First-principles data

An O atom (bonded to 3 In; 3.42 Å from the defect) at interstitial H (charge -1; as a hydroxyl; nearest metals In at 2.5 Å, In at 2.5 Å, In at 2.6 Å, Zn at 2.9 Å and Ga at 3.1 Å) in InGaZnO₄ (amorphous) was studied in HSE06 on r2SCAN geometries (remark: such values missed their lab check; a learned potential made the glass; metals trap two of the electrons, and in HSE06 such forms are almost never as stable as charge +1; includes a lasting rearrangement of the glass), where its quadrupole coupling C_Q of ¹⁷O equals 5.45 MHz.